Calculated properties

compound & space group & functional & result \\
\hline
triclinic Tl2PbPu3O12 (thallium lead plutonium oxide) & P-1 & r2SCAN+U & closest Pu–O contact distance 1.79 Å; closest Tl–O contact distance 2.66 Å; closest Pb–O contact distance 2.75 Å \\
tetragonal Cs2TeI4Cl2 & I4/mmm & r2SCAN+rVV10 & E_f -1.15 eV per atom \\